{"compound": "rock-salt-structured ZnO with Zn-site Be substitution (4 in 16 f.u.)", "system": "one SQS realization, zero-stress geometry, s.g. P1, a ≤ b ≤ c in pseudocubic notation", "method": "r²SCAN+rVV10", "remark": "not checked against measurements; the rock-salt cell is probably only metastable; the rock-salt cell is far from its ideal form; functionals give different forms of the rock-salt cell; includes local shifts around the defects", "mean Zn polar displacement along the a axis [Å]": 0.040, "average polar displacement of Zn along b [Å]": 0.075, "polar displacement parallel to c averaged over zinc sites [Å]": 0.192, "ionic polarisation using formal charges [μC cm⁻²]": 22.6}